r2SCAN gives the tetragonal Pd3Mn2(110) surface (space group I4/mmm) a vacuum work function of 4.41 eV.
r2SCAN gives geikielite (magnesium titanium trioxide) (space group R-3) a rigidity modulus of 95.1 GPa and a Young's modulus of elasticity of 242 GPa.
r2SCAN+rVV10 gives rhombohedral Bi2Ba3O8 (space group R-3m) a mass density of 6.71 g/cc, an energy relative to the most stable decomposition products of 117 meV per atom and a crystal binding energy relative to isolated atoms of 4.63 eV/atom.
r2SCAN gives rhombohedral Al3Pd4Mn (space group R-3m) a highest magnetic moment on any atom of 4.12 μB, a spontaneous magnetization of 0.45 T, a modulus of the electron spin polarization P(E_F) of 12 % and an energy advantage of parallel spin alignment over the best alternative arrangement of 8 meV per magnetic atom.
r2SCAN+rVV10 predicts that As2TeS2 (space group C2/m) has a binding energy E_b between chains of 354 meV/Å and an excess energy of a freestanding 1D chain over the lowest-energy crystal of 474 meV/Å.
AFQMC on cohesion (with the RPA's size correction) gives tetragonal Be3ZnO4 (space group I-42m) a cohesive energy from auxiliary-field quantum Monte Carlo of 5.496 eV/atom and a correlation share of E_coh of 27 %.
DD-RSH-CAM with spin-orbit coupling gives rhombohedral CdK4As2 (space group R-3m) a theoretical electronic band gap of 1.87 eV.
r2SCAN predicts that tetragonal SnMgLi2Se4 (space group I-4) has a ΔH_f of -1.10 eV/atom.
the RPA on a reaction (on r2SCAN's orbitals) predicts that tetragonal In2ZnY3 (space group P4/mmm) (reaction: uptake_H2) has an exothermicity of H2 uptake (RPA) of 2.28 eV per molecule.
r2SCAN predicts that tetragonal Be2TeSe (space group I-42d) has a total magnetic moment per atom of 0.00 μ_B/atom.
r2SCAN+rVV10 predicts that the rock-salt lead polonide(100) surface has a surface energy γ of 0.33 J m⁻².
r2SCAN gives the cubic InTi3N(111) surface (space group Pm-3m) a surface energy γ of 1.87 J m⁻².
r2SCAN predicts that tetragonal ZnTa4B (space group P4/mcc) has a rigidity modulus of 129 GPa and a Young's modulus of elasticity of 323 GPa.
r2SCAN predicts that half-Heusler BiPdSc has a rigidity modulus of 41 GPa and a Young's modulus of elasticity of 108 GPa.
r2SCAN gives InSn4Te5 (space group R-3m) a mass density of 6.41 g/cc, an energy relative to the most stable decomposition products of 28 meV per atom, a crystal binding energy relative to isolated atoms of 2.96 eV/atom and a density of states at the Fermi level of 0.32 per eV per atom.
r2SCAN gives rhombohedral AlFe8 (space group R-3) a mass density of 7.36 g/cc, an energy relative to the most stable decomposition products of 1 meV per atom, a crystal binding energy relative to isolated atoms of 4.64 eV/atom and a density of states at the Fermi level of 0.50 per eV per atom.